DFT results

* P-4m2 InAlP₂ doped with 1.4×10²¹ cm⁻³ C (12.5% of the Al sites), ordered alloy, charge-neutral dopants repeated periodically, cell at the pristine-host r2SCAN lattice, dopant site symmetry m (Cs), spin-orbit omitted: LAK on r2SCAN geometries (remark: not checked against measurements; another form is close in energy, and other methods may prefer it; the valence band edge is ill-defined) shift on doping of the fourth-lowest level into which the valence band edge splits (majority spin) 0.611 eV, spectral weight of the fourth-lowest level into which the valence band edge splits (majority spin) 21 %